DFT results

La$_2$Ti$_2$O$_7$(110) in C2/m, 11.6 Å thick film; r2SCAN; ionization potential 6.29 eV
stannite Cu$_2$CdGeS$_4$(100), 13.6 Å thick film; r2SCAN; ionization potential 5.97 eV
In2GaPSb2 in P3m1, (11-20) surface, 8.7 Å film; r²SCAN+rVV10; ionization potential 4.95 eV
CaAl$_2$Se$_4$, (100) surface slab, about 7 Å thick, orientation given in the ordered crystal's axes, with tellurium in place of the outermost selenium; TASK; ionization potential 6.28 eV
FrLuSe2, (11-20) film, about 8 Å thick (on the ordered crystal's own axes), with Tl for the outermost Fr; HSEsol; ionization potential 5.53 eV
KNO$_2$(001) in P2$_1$/c, 16.8 Å thick film; HSE06; ionization potential 6.16 eV
Ca$_2$WO$_5$(001) in C2, 10.7 Å thick film; HSEsol; ionization potential 6.40 eV
CdO, (101) film, about 10 Å thick; HISS; ionization potential 7.10 eV
BeCu2Br4 in I-42m, (100) surface, 11.2 Å film; sX-LDA; ionization potential 7.71 eV
ZnSb2 in P43212, (100) surface, 8.9 Å film; r2SCAN; ionization potential 5.08 eV
CaAg$_2$S$_2$(11$\bar{2}$0) in P$\bar{3}$m1, 8.3 Å thick film; r2SCAN; ionization potential 4.84 eV
CdHgTe2 in P3m1, (11-20) surface, 6.9 Å film; r2SCAN; ionization potential 5.51 eV
InTaO$_3$(010) in C2/m, 8.3 Å thick film; PBEsol; ionization potential 4.63 eV
MgSnN$_2$, (100) surface slab, ~9 Å thick ({10-10} of the parent hexagonal lattice), outermost Sn replaced by Pb; r2SCAN; ionization potential 4.84 eV
WMo3Se4Te4 in Cm, sheet, 2 layers; HSEsol (remark: doubtful); ionization potential 5.92 eV
CaI$_2$ in R$\bar{3}$m, 2D sheet, 4L; r²SCAN+D3(BJ); ionization potential 6.86 eV
YFeF$_6$ in C2/m, 2D sheet, 2L; r2SCAN; ionization potential 9.02 eV
monoclinic CoGeO$_3$(001), 4.9 Å thick film; GAM; ionization potential 5.37 eV
AuSnSb$_2$(110) in I$\bar{4}$2d, 9.0 Å thick film; r²SCAN+D3(BJ); ionization potential 4.61 eV
trirutile ZnTa$_2$O$_6$(100), 4.7 Å thick film; HSE06; ionization potential 8.74 eV
WMoS$_3$Se in C2/m, 2D sheet, 3L; r²SCAN+rVV10 (remark: doubtful); ionization potential 5.13 eV
SrSiAs2, (110) film, about 10 Å thick (on the ordered crystal's own axes); PBEsol; ionization potential 4.29 eV
Sn$_4$GeTe$_5$(11$\bar{2}$0) in R$\bar{3}$m, 6.6 Å thick film; r2SCAN (remark: doubtful: the cells may differ in a second way, such as a distortion that only some of them made, so their differences needn't come from the stated change); ionization potential 4.52 eV
CaBiO3 in P21/c, (010) surface, 9.0 Å film; HSE06; ionization potential 6.04 eV
GaAlS$_2$Se(010) in Cm, 11.2 Å thick film; HISS; ionization potential 7.07 eV
PdSe in P42/mmc, (101) surface, 9.5 Å film; HSE06; ionization potential 5.69 eV
Ag2HgGeSe4 in I-42m, (100) surface, 11.8 Å film; r2SCAN; ionization potential 6.11 eV
BeGeN2 in Pna21, (010) surface, 8.9 Å film; HSE06; ionization potential 6.76 eV
TiMo$_4$S$_8$Se$_2$, W dopant on a Mo site (site 2 of 4) in a sheet, sublattice concentration 1/8; r2SCAN (remark: doubtful); ionization potential 5.85 eV
Ba2MgF6 in I4/mmm, (100) surface, 4.0 Å film; WC; ionization potential 7.77 eV
InGaAlAs$_3$(11$\bar{2}$0) in P3m1, 4.1 Å thick film; MGGAC; ionization potential 6.01 eV
Ge2PtSe2Te2, sheet; PBEsol; ionization potential 5.40 eV